DFT results

1. B2 NiGa (space group Pm-3m), neutral Ni vacancy, 32-atom cell: BLYP density of states within about 0.4 eV of the Fermi level 0.483 states/eV per atom